Calculated properties

Formula  Space group  Case  Functional  Result
CuHg2GaTe4  I-4, tetragonal  -  MACE-MPA-0 (machine-learned potential)  polycrystalline shear modulus in the Voigt-Reuss-Hill approximation 15.77 GPa; Young's modulus (Voigt–Reuss–Hill average) 41.61 GPa; single-crystal elastic constant C11 51.08 GPa; single-crystal elastic constant C12 32.23 GPa; single-crystal elastic constant C13 32.30 GPa; single-crystal elastic constant C33 50.48 GPa
MnAlB  Cmmm, orthorhombic  on the lattice of MnGaB  PBEsol  calculated band-gap energy 0.00 eV